{"compound": "yttrium-doped wurtzite Al₀.₆₇Sc₀.₃₃N (8.33% of cation sites)", "system": "ε = +3% (biaxial), (0001) film, Al₂₈Sc₁₆Y₄N₄₈ SQS supercell, collective wurtzite-to-wurtzite inversion via the layered-hexagonal geometry", "method": "PBEsol", "remark": "the same calculation in r2SCAN+rVV10 missed its lab check; real films switch at far lower fields", "E_c,int from the path's maximum slope, forward direction [MV/cm]": 6.7, "intrinsic coercive field from max. dE/dP along the path, backward switching [MV/cm]": 6.6}
{"compound": "wurtzite Al0.75Sc0.25N with Zn on 12.5% of the cation sites and compensating vacancies on 4.17% of the N sites", "system": "stress-free, one quasi-random Al30Sc12Zn6N46 cell, uniform polarization reversal through the layered hexagonal structure", "method": "PBEsol", "remark": "the same calculation in r2SCAN+rVV10 missed its lab check; real films switch at far lower fields", "E_c,int from the path's maximum slope, forward direction [MV/cm]": 9.5, "intrinsic coercive field from max. dE/dP along the path, backward switching [MV/cm]": 9.2}
{"compound": "vacancy-compensated Be-doped Pca2₁ Hf₀.₅Zr₀.₅O₂, Be on 3.12% of cation sites and vacancies on 1.56% of O sites", "system": "cell relaxed to zero stress, single Zr₁₆Hf₁₅BeO₆₃ SQS, all units switched together through Pbcm, oxygen penetrating the cation planes", "method": "PBEsol", "remark": "the same calculation in r2SCAN+rVV10 missed its lab check; real films switch at far lower fields", "E_c,int from the path's maximum slope, forward direction [MV/cm]": 15.0, "intrinsic coercive field from max. dE/dP along the path, backward switching [MV/cm]": 15.1}
{"compound": "wurtzite GaN with Sr on 12.5% of the cation sites and Ti on 12.5% of the cation sites", "system": "stress-free, one quasi-random Ga36Sr6Ti6N48 cell, uniform polarization reversal through the layered hexagonal structure", "method": "LDA", "remark": "the same calculation in r2SCAN+rVV10 missed its lab check; real films switch at far lower fields", "E_c,int from the path's maximum slope, forward direction [MV/cm]": 35.1, "intrinsic coercive field from max. dE/dP along the path, backward switching [MV/cm]": 31.7}
{"compound": "wurtzite AlN with Ca on 12.5% of the cation sites and Ti on 12.5% of the cation sites", "system": "stress-free, one quasi-random Al36Ca6Ti6N48 cell, uniform polarization reversal through the layered hexagonal structure", "method": "LDA", "remark": "the same calculation in r2SCAN+rVV10 missed its lab check; real films switch at far lower fields", "E_c,int from the path's maximum slope, forward direction [MV/cm]": 18.0, "intrinsic coercive field from max. dE/dP along the path, backward switching [MV/cm]": 16.1}
{"compound": "lutetium-doped wurtzite GaN (8.33% of cation sites)", "system": "ε = -2% (biaxial), (0001) film, Ga₄₄Lu₄N₄₈ SQS supercell, collective wurtzite-to-wurtzite inversion via the layered-hexagonal geometry", "method": "r²SCAN+rVV10", "remark": "this method missed its lab check; real films switch at far lower fields", "E_c,int from the path's maximum slope, forward direction [MV/cm]": 50.3, "intrinsic coercive field from max. dE/dP along the path, backward switching [MV/cm]": 51.5}
{"compound": "titanium-doped Hf₀.₅Zr₀.₅O₂ in the polar Pca2_1 phase, Ti on 6.25% of cation sites", "system": "+2% biaxially strained (001) film, disorder represented by a single Hf₁₅Zr₁₅Ti₂O₆₄ SQS, concerted polarization flip, polar and spacer layers exchanging roles", "method": "r²SCAN+rVV10", "remark": "this method missed its lab check; the path passes a structure below both polar states; real films switch at far lower fields", "E_c,int from the path's maximum slope, forward direction [MV/cm]": 27.3, "intrinsic coercive field from max. dE/dP along the path, backward switching [MV/cm]": 29.0}
{"compound": "vacancy-compensated Bi-doped Pca2₁ HfO₂, Bi on 6.25% of cation sites and vacancies on 1.56% of O sites", "system": "fully relaxed, one Hf₃₀Bi₂O₆₃ SQS, uniform switching through the tetragonal P4_2/nmc structure", "method": "r²SCAN", "remark": "the same calculation in r2SCAN+rVV10 missed its lab check; the tetragonal structure is distorted; real films switch at far lower fields", "E_c,int from the path's maximum slope, forward direction [MV/cm]": 15.4, "intrinsic coercive field from max. dE/dP along the path, backward switching [MV/cm]": 11.3}
{"compound": "vacancy-compensated Sr-doped Pca2₁ HfO₂, Sr on 6.25% of cation sites and vacancies on 3.12% of O sites", "system": "cell relaxed to zero stress, single Hf₃₀Sr₂O₆₂ SQS, all units switched together through Pbcm, oxygen penetrating the cation planes", "method": "r²SCAN", "remark": "the same calculation in r2SCAN+rVV10 missed its lab check; real films switch at far lower fields", "E_c,int from the path's maximum slope, forward direction [MV/cm]": 19.0, "intrinsic coercive field from max. dE/dP along the path, backward switching [MV/cm]": 19.0}
{"compound": "vacancy-compensated Pb-doped Pca2₁ HfO₂, Pb on 6.25% of cation sites and vacancies on 3.12% of O sites", "system": "no applied stress, Hf₃₀Pb₂O₆₂ quasirandom supercell (one configuration), homogeneous reversal via polar-spacer layer interchange", "method": "PBEsol", "remark": "the same calculation in r2SCAN+rVV10 missed its lab check; real films switch at far lower fields", "E_c,int from the path's maximum slope, forward direction [MV/cm]": 12.2, "intrinsic coercive field from max. dE/dP along the path, backward switching [MV/cm]": 5.3}
{"compound": "lanthanum-doped wurtzite AlN (16.7% of cation sites)", "system": "ε = +1% (biaxial), (0001) film, Al₄₀La₈N₄₈ SQS supercell, collective wurtzite-to-wurtzite inversion via the layered-hexagonal geometry", "method": "r²SCAN+rVV10", "remark": "this method missed its lab check; real films switch at far lower fields", "E_c,int from the path's maximum slope, forward direction [MV/cm]": 36.5, "intrinsic coercive field from max. dE/dP along the path, backward switching [MV/cm]": 34.6}
{"compound": "polar orthorhombic ZrO₂ (space group Pca2₁)", "system": "(001) film, -2% biaxial strain, homogeneous switching via the tetragonal phase", "method": "LDA", "remark": "the same calculation in r2SCAN+rVV10 missed its lab check; real films switch at far lower fields", "E_c,int from the path's maximum slope, forward direction [MV/cm]": 11.1, "intrinsic coercive field from max. dE/dP along the path, backward switching [MV/cm]": 11.1}
{"compound": "wurtzite Ga0.75Sc0.25N with compensating vacancies on 4.17% of the cation sites and compensating vacancies on 4.17% of the N sites", "system": "stress-free, one quasi-random Ga34Sc12N46 cell, uniform polarization reversal through the layered hexagonal structure", "method": "r²SCAN+rVV10", "remark": "this method missed its lab check; includes an atom's hop to another site; real films switch at far lower fields", "E_c,int from the path's maximum slope, forward direction [MV/cm]": 31.5, "intrinsic coercive field from max. dE/dP along the path, backward switching [MV/cm]": 31.3}
{"compound": "cerium-doped HfO₂ in the polar Pca2_1 phase, Ce on 6.25% of cation sites", "system": "-2% biaxially strained (001) film, disorder represented by a single Hf₃₀Ce₂O₆₄ SQS, concerted polarization flip, polar and spacer layers exchanging roles", "method": "r²SCAN", "remark": "the same calculation in r2SCAN+rVV10 missed its lab check; real films switch at far lower fields", "E_c,int from the path's maximum slope, forward direction [MV/cm]": 17.7, "intrinsic coercive field from max. dE/dP along the path, backward switching [MV/cm]": 17.8}
{"compound": "wurtzite Ga0.75Sc0.25N with Gd on 16.7% of the cation sites", "system": "stress-free, one quasi-random Ga28Sc12Gd8N48 cell, uniform polarization reversal through the layered hexagonal structure", "method": "LDA", "remark": "the same calculation in r2SCAN+rVV10 missed its lab check; real films switch at far lower fields", "E_c,int from the path's maximum slope, forward direction [MV/cm]": 15.7, "intrinsic coercive field from max. dE/dP along the path, backward switching [MV/cm]": 17.1}
{"compound": "polar orthorhombic Hf₀.₅Zr₀.₅O₂ (space group Pca2_1) with 6.25% of the cations replaced by In and 6.25% by Ta", "system": "cell relaxed to zero stress, single Hf₁₄Zr₁₄In₂Ta₂O₆₄ SQS, all units switched together through Pbcm, oxygen penetrating the cation planes", "method": "PBEsol", "remark": "the same calculation in r2SCAN+rVV10 missed its lab check; real films switch at far lower fields", "E_c,int from the path's maximum slope, forward direction [MV/cm]": 16.3, "intrinsic coercive field from max. dE/dP along the path, backward switching [MV/cm]": 16.1}
{"compound": "polar orthorhombic HfO₂ (space group Pca2₁)", "system": "(001) film, -2% biaxial strain, homogeneous switching via the tetragonal phase", "method": "r²SCAN+rVV10", "remark": "this method missed its lab check; real films switch at far lower fields", "E_c,int from the path's maximum slope, forward direction [MV/cm]": 20.9, "intrinsic coercive field from max. dE/dP along the path, backward switching [MV/cm]": 21.0}
{"compound": "scandium-doped wurtzite AlN (8.33% of cation sites)", "system": "ε = -3% (biaxial), (0001) film, Al₄₄Sc₄N₄₈ SQS supercell, collective wurtzite-to-wurtzite inversion via the layered-hexagonal geometry", "method": "PBEsol", "remark": "the same calculation in r2SCAN+rVV10 missed its lab check; real films switch at far lower fields", "E_c,int from the path's maximum slope, forward direction [MV/cm]": 45.8, "intrinsic coercive field from max. dE/dP along the path, backward switching [MV/cm]": 45.8}
{"compound": "polar orthorhombic (Pca21) ZrO2 with Ca on 3.12% of the cation sites and compensating vacancies on 1.56% of the O sites", "system": "(111) film at +1% biaxial strain, one quasi-random Zr31CaO63 cell, uniform polarization reversal with oxygen crossing the cation planes, through Pbcm", "method": "r²SCAN", "remark": "the same calculation in r2SCAN+rVV10 missed its lab check; real films switch at far lower fields", "E_c,int from the path's maximum slope, forward direction [MV/cm]": 16.3, "intrinsic coercive field from max. dE/dP along the path, backward switching [MV/cm]": 15.3}
{"compound": "polar orthorhombic (Pca21) HfO2 with Cd on 3.12% of the cation sites and compensating vacancies on 1.56% of the O sites", "system": "stress-free, one quasi-random Hf31CdO63 cell, uniform polarization reversal through the tetragonal structure", "method": "r²SCAN", "remark": "the same calculation in r2SCAN+rVV10 missed its lab check; real films switch at far lower fields", "E_c,int from the path's maximum slope, forward direction [MV/cm]": 16.4, "intrinsic coercive field from max. dE/dP along the path, backward switching [MV/cm]": 13.6}
{"compound": "polar orthorhombic (Pca21) ZrO2 with Ce on 6.25% of the cation sites", "system": "(111) film at +2% biaxial strain, one quasi-random Zr30Ce2O64 cell, uniform polarization reversal with oxygen crossing the cation planes, through Pbcm", "method": "PBEsol", "remark": "the same calculation in r2SCAN+rVV10 missed its lab check; real films switch at far lower fields", "E_c,int from the path's maximum slope, forward direction [MV/cm]": 14.6, "intrinsic coercive field from max. dE/dP along the path, backward switching [MV/cm]": 14.8}
{"compound": "cerium-doped HfO₂ in the polar Pca2_1 phase, Ce on 9.38% of cation sites", "system": "cell relaxed to zero stress, single Hf₂₉Ce₃O₆₄ SQS, all units switched together through Pbcm, oxygen penetrating the cation planes", "method": "PBEsol", "remark": "the same calculation in r2SCAN+rVV10 missed its lab check; real films switch at far lower fields", "E_c,int from the path's maximum slope, forward direction [MV/cm]": 17.7, "intrinsic coercive field from max. dE/dP along the path, backward switching [MV/cm]": 17.6}
{"compound": "vacancy-compensated Gd-doped Pca2₁ ZrO₂, Gd on 6.25% of cation sites and vacancies on 1.56% of O sites", "system": "+1% biaxially strained (001) film, disorder represented by a single Zr₃₀Gd₂O₆₃ SQS, concerted polarization flip along the tetragonal pathway", "method": "r²SCAN", "remark": "the same calculation in r2SCAN+rVV10 missed its lab check; real films switch at far lower fields", "E_c,int from the path's maximum slope, forward direction [MV/cm]": 5.8, "intrinsic coercive field from max. dE/dP along the path, backward switching [MV/cm]": 4.2}
{"compound": "gadolinium- and scandium-doped Pca2_1 HfO₂ with the two dopants on 3.12% and 3.12% of the cation sites respectively and 1.56% of the O sites vacant for charge compensation", "system": "no applied stress, Hf₃₀GdScO₆₃ quasirandom supercell (one configuration), homogeneous reversal via polar-spacer layer interchange", "method": "r²SCAN+rVV10", "remark": "this method missed its lab check; another path to the same state is lower; real films switch at far lower fields", "E_c,int from the path's maximum slope, forward direction [MV/cm]": 17.9, "intrinsic coercive field from max. dE/dP along the path, backward switching [MV/cm]": 14.5}